Computed values

* face-centered cubic Au(110)/sillenite-type Bi₁₂GeO₂₀(110) junction: r2SCAN+rVV10 (remark: this method failed a lab check: work of separation) work of separation 0.750 J/m²
* WSeS on HfSSe: r2SCAN+rVV10 with HSE06 band edges (remark: this method failed a lab check: barrier for holes) hole barrier from the lower sheet into the upper -0.292 eV